DFT results

We ran r²SCAN+rVV10//rev-vdW-DF2 on CH$_{3}$OH on MeCp-covered Ir(211) (MeCp coverage 1.6 nm⁻²) (surface cell area 1.82 nm²) (remark: the same calculation in rev-vdW-DF2 missed its lab check on clean surfaces; the clean surface's cell may differ in width) and found that its weakening of adsorption relative to the clean surface (positive if weaker) is 0.14 eV.